Calculated properties

| Compound | Case | Functional | Remark | log10(k′/s⁻¹), with k′ the pseudo-first-order rate constant at 100 Pa co-reactant and 200 °C | log10(k′/s⁻¹), with k′ the pseudo-first-order rate constant at 100 Pa co-reactant and 300 °C | log10(k′/s⁻¹), with k′ the pseudo-first-order rate constant at 100 Pa co-reactant and 400 °C |
|---|---|---|---|---|---|---|
| the gas-phase reaction Cr(Me-amd)3 + H2O → Cr(OH)(Me-amd)2 + HMe-amd | Me-amd: N,N'-dimethylacetamidinato | transition-state theory on ωB97M(2)//PBE0-D3(BJ) | not checked against measurements; the saddle lies below the separated products; a lower saddle may have been missed; the barrier from the reactants' complex may be much higher | -1.7 | -1.0 | -0.6 |